First-principles data

Formula & System & Functional & Remark & Average BEC of Sr along a [e] & ⟨Z*$_{bb}$⟩ of Sr [e] & Mean Z*$_{cc}$(Sr) [e] & Average BEC of Ba along a [e] & ⟨Z*$_{bb}$⟩ of Ba [e] & Mean Z*$_{cc}$(Ba) [e] \\
\hline
a (111) superlattice of perovskite SrZrO3 and BaZrO3 & 3 and 1 cation planes in turn, stress-free, space group P21, pseudocubic axes a ≤ b ≤ c & PBEsol on r2SCAN+rVV10 geometries & not checked against measurements & 2.48 & 2.54 & 2.54 & 2.62 & 2.70 & 2.70 \\